ordered K0.25Rb0.75SrBi (I4mm), +2.4% (001) biaxial strain
functional: SevenNet-0+D3(BJ) (machine-learned potential)
remark: doubtful: it relaxed to a cell whose proportions differ from the given one's by over 8%; without LO-TO splitting
top optical phonon: 107 cm⁻¹

Tl2Ba3O6 (I4/mmm)
functional: GGA-PBEsol
lowest optical phonon at the zone centre (negative if imaginary): -49.03 cm⁻¹

PdNO2Cl6 (Cmmm), at 1.5 GPa
functional: r²SCAN+D3(BJ)
lowest optical phonon at the zone centre (negative if imaginary): -68.69 cm⁻¹

Sn2Hf (Cmcm)
functional: r2SCAN meta-GGA
volume: 22.7 Å³ per atom

AuCuPt2 (I4/mmm)
functional: optB86b-vdW
remark: doubtful: it includes the strain energy of another functional's geometry
energy of formation: -0.01 eV per atom

ordered In2Sb0.5As2.5 (Imm2), in the unit cell of In4GaAs5
functional: SG4
calculated band gap: 0.00 eV

NbMoS2Se2 (P-6m2)
functional: r²SCAN+rVV10
remark: without LO-TO splitting
top optical phonon: 399 cm⁻¹

HfBaSb2O8 (P-3m1)
functional: SevenNet-0 (machine-learned potential)
elastic constant C44: 15.73 GPa
Poisson's ratio (Hill average): 0.336
longitudinal speed of sound in a polycrystal: 3.807 km/s
transverse speed of sound in a polycrystal: 1.894 km/s
elastic Debye temperature: 239.0 K

Al2Bi2SrO7 (R32)
functional: HSE06 hybrid DFT
calculated band gap: 4.59 eV

ordered Hg0.2Zn0.8Te0.2S0.8 (P1)
functional: r2SCAN meta-GGA
hole mass (harmonic mean over directions): 0.336 m_e
shear modulus (Hill average): 28.51 GPa
Young's modulus (Hill average): 74.90 GPa
highest zone-centre vibration of the computed cell: 315.4 cm⁻¹
energy of mixing from HgZn4S5 and HgZn4Te5 in the I-4 structure: 24.61 meV/atom
Poisson's ratio (Hill average): 0.314

Au3AgLi4Se4 (C2/m)
functional: HSE06 hybrid DFT
remark: doubtful: it relaxed to a cell whose proportions differ from the given one's by over 8%
transverse speed of sound in a polycrystal: 1.174 km/s
elastic Debye temperature: 140.2 K

ordered ScP0.25As0.75 (Cmmm), uniaxial strain ∥ [010]: -3%
functional: r2SCAN meta-GGA
volume: 19.7 Å³ per atom

FeS (P63/mmc)
functional: HSEsol
remark: doubtful
calculated smallest direct gap: 0.651 eV
measured: FeS (P-62c): band gap 0.1 eV (p-type)

Mg2Pd3Sb (P-3m1), +1.2% biaxial strain in the (0001) plane
functional: GGA-PBEsol
volume: 16.6 Å³ per atom

ordered KGa0.5Al0.5O2 (P2/m)
functional: DFT-LDA
remark: doubtful
hole mass (harmonic mean over directions): 1.372 m_e

MgCa3AsSe2Cl (Immm)
functional: r2SCAN meta-GGA
remark: doubtful
mean electron mass: 0.34 electron masses

Hg2CdSe3 (P3m1)
functional: HSE06 hybrid DFT
calculated band gap: 0.27 eV

ScBaSiF (P4/nmm)
functional: PET-MAD-S 1.6 (machine-learned potential)
lowest optical phonon at the zone centre (negative if imaginary): 63.96 cm⁻¹

IrLiTe2 (P-3m1)
functional: MS2
calculated smallest direct gap: 0.552 eV

BiCu2In (Pmmn)
functional: SevenNet-0 (machine-learned potential)
lowest optical phonon at the zone centre (negative if imaginary): 29.12 cm⁻¹

ScNa2CsCl6 (R3)
functional: r2SCAN meta-GGA
calculated smallest direct gap: 4.502 eV

SnCuPdLu (F-43m), in the unit cell of ScPdCuSn
functional: r2SCAN meta-GGA
lowest optical phonon at the zone centre (negative if imaginary): 113.0 cm⁻¹

ordered Nb0.5Ta0.5B (Pmc21)
functional: PET-OMat-S (machine-learned potential)
shear modulus (Hill average): 198.8 GPa
Young's modulus (Hill average): 479.5 GPa
Poisson's ratio (Hill average): 0.206
longitudinal speed of sound in a polycrystal: 7.082 km/s
transverse speed of sound in a polycrystal: 4.311 km/s
elastic Debye temperature: 628.8 K

Cd4MgAgLa (P4/mmm)
functional: r²SCAN+rVV10
density of states within about 0.2 eV of the Fermi level: 0.659 states/eV per atom

Al3CuRu2 (Cmmm), pressurized to 5 GPa
functional: r2SCAN meta-GGA
lattice constant a: 4.092 Å
lattice constant b: 12.38 Å
lattice constant c: 3.028 Å
density: 7.503 g/cm³
mean distance to the nearest neighbour: 2.517 Å
shortest distance from Al to its first shell of neighbours: 2.485 Å

monoclinic NbAlO4, -1% (001) biaxial strain
functional: r2SCAN meta-GGA
calculated band gap: 4.07 eV

WNb2TiP4 (Pmm2)
functional: GGA-PBEsol
remark: doubtful
resistivity at 300 K: 41.0 μΩ cm

Sn2Pb3Se2Te3 (R3m)
functional: GW (G0W0@r²SCAN)
calculated smallest direct gap: 0.571 eV

Sc3K3Se2STe3 (Cm), uniaxial strain ∥ [100]: +0.8%
functional: r2SCAN meta-GGA
energy relative to the unstrained cell: 0.359 meV/atom
uniaxial stress, positive in tension: 0.502 GPa

LuNa2GaS4 (I-4)
functional: GGA-PBEsol
energy of formation: -1.25 eV per atom

ordered Ga0.75Al0.25Sb0.25As0.75 (Pmm2)
functional: PET-OMAD-S (machine-learned potential)
energy of formation: -0.26 eV per atom

Rh2ZrSc (Fm-3m)
functional: SevenNet-l3i5 (machine-learned potential)
bulk modulus: 155 GPa